Simulation summary

[PBEsol ΔSCF on r2SCAN+rVV10 geometries] bare amorphous InGaZnO4 substrate, surface Ga atom (bonded to 4 O, and to N of the adsorbate; 2.0 Å below the adsorbate-free surface's top heavy atom) beside intact adsorbed Zr(NMe2)4, coverage 0.86 × 10¹⁴ cm⁻² (remark: its lab check passed, but had no case like this; one small patch, and a learned potential made the glass; partly dissociated, with a bond stretched by over 18%): Ga 2p3/2 binding energy shift relative to the substrate peak = 0.02 eV
[binary-encounter-Bethe (BEB) theory on Hartree-Fock orbitals with an ωB97M-V threshold] gaseous BiMe, name: methylbismuth (remark: not checked against measurements): total electron-impact ionization cross section at 8 eV = 0.270 Å², total electron-impact ionization cross section at 10 eV = 1.26 Å², total electron-impact ionization cross section at 12 eV = 2.39 Å², total electron-impact ionization cross section at 15 eV = 3.71 Å², total electron-impact ionization cross section at 20 eV = 5.66 Å², total electron-impact ionization cross section at 30 eV = 7.83 Å²